compound  space group  case  functional  remark  result
HfO2 (hafnium oxide)  Pca2_1  complex formed by a Sc substitutional on Hf and a H interstitial (Sc_Hf–H_i), charge -1, spin 1/2, about C1 symmetry, nucleus: O with 4 Hf at 2.11 to 2.27 Å, 2.7 Å from the atom with the most spin  PBEsol on HSE06 geometries  this charge is never the stable one; the electron may be partly the host's own; the sign means little, as η is near 1  ¹⁷O C_Q -1.10 MHz
ZrSiO4  I41/amd  La on Zr's site next to a vacancy of O, charge 0, spin 1/2, about Cs symmetry, nucleus: O with 1 Si at 1.63 Å and 2 Zr at 2.13 to 2.34 Å, 3.3 Å from the atom with the most spin, mean of 2 alike  r²SCAN on HSE06 geometries  this charge is never the stable one; the sign means little, as η is near 1  ¹⁷O C_Q -2.77 MHz
alpha-Al2O3  R-3c  complex formed by a Hf substitutional on Al and a La substitutional on Al (HfAl–LaAl), charge 0, spin 1/2, about C3 symmetry, nucleus: O with 3 Al at 1.84 to 1.98 Å and 1 Hf at 2.06 Å, 2.06 Å from the atom with the most spin, mean of 3 alike  r²SCAN on HSE06 geometries  -  ¹⁷O C_Q 2.51 MHz; net unpaired spin inside the atomic Voronoi polyhedron 0.031 electrons
HfSiO4  I41/amd  Ti on Hf's site next to a vacancy of O, charge -1, spin 1/2, about Cs symmetry, nucleus: O with 1 Si at 1.61 Å, 1 Ti at 2.13 Å and 1 Hf at 2.20 Å, 2.13 Å from the atom with the most spin, mean of 2 alike  DD-PBE0 on HSE06 geometries  the sign means little, as η is near 1  ¹⁷O C_Q 2.99 MHz
rutile GeO2  -  Fe substitutional on Ge (FeGe), charge -1, spin 5/2, about D2h symmetry, nucleus: O with 2 Ge at 1.84 to 1.85 Å and 1 Fe at 1.96 Å, 1.96 Å from the atom with the most spin, mean of 4 alike  DD-PBE0 on HSE06 geometries  the sign means little, as η is near 1  ¹⁷O C_Q 6.38 MHz
quartz (SiO2)  P3_221  complex formed by an Al substitutional on Si and a Ga substitutional on Si (AlSi–GaSi), charge -1, spin 1/2, about C1 symmetry, nucleus: O with 1 Si at 1.58 Å and 1 Al at 1.70 Å, 2.71 Å from the atom with the most spin  r²SCAN on HSE06 geometries  -  ¹⁷O C_Q -3.25 MHz; net unpaired spin inside the atomic Voronoi polyhedron 0.037 electrons
β-Ga2O3  -  complex formed by a Ti substitutional on Ga and the O self-interstitial (Ti_Ga–O_i), charge 0, spin 1/2, on the Ga site with 6 O at a mean 2.00 Å, about C1 symmetry, nucleus: O with 3 Ga at 1.81 to 1.96 Å, 4.35 Å from the atom with the most spin  r²SCAN on HSE06 geometries  this charge is never the stable one  ¹⁷O C_Q 6.25 MHz; net unpaired spin inside the atomic Voronoi polyhedron 0.034 electrons
HfZrO4  Pc  Sc on Hf's site next to Sc on Hf's site, polar orthorhombic phase, Hf and Zr in alternate (001) planes, charge -1, spin 1/2, about C1 symmetry, nucleus: O with 1 Hf at 2.02 Å, 1 Zr at 2.12 Å and 1 Sc at 2.16 Å, 2.68 Å from the atom with the most spin  r²SCAN on HSE06 geometries  this charge is never the stable one; the sign means little, as η is near 1  ¹⁷O C_Q 0.71 MHz
rutile TiO2  P4_2/mnm  Os substitutional on Ti (OsTi), charge +3, spin 1/2, about D2h symmetry, nucleus: O with 3 Ti at 1.93 to 2.00 Å, 3.5 Å from the atom with the most spin, mean of 4 alike  PBEsol on HSE06 geometries  the sign means little, as η is near 1  ¹⁷O C_Q 0.85 MHz
m-ZrO2  -  complex formed by a Ga substitutional on Zr and a La substitutional on Zr (GaZr–LaZr), charge -1, spin 1/2, about C1 symmetry, nucleus: O with 1 Ga at 1.93 Å, 1 O at 2.12 Å, 1 Zr at 2.13 Å and 1 La at 2.48 Å, 2.12 Å from the atom with the most spin  r²SCAN on HSE06 geometries  this charge is never the stable one; the sign means little, as η is near 1  ¹⁷O C_Q 6.41 MHz
wurtzite ZnO  P63mc  Cu on Zn's site next to a vacancy of O, charge 0, spin 1/2, about Cs symmetry, nucleus: O with 1 Cu at 1.95 Å and 3 Zn at 1.97 to 2.00 Å, 1.95 Å from the atom with the most spin, mean of 2 alike  r²SCAN on HSE06 geometries  this charge is never the stable one  ¹⁷O C_Q -0.82 MHz; net unpaired spin inside the atomic Voronoi polyhedron 0.052 electrons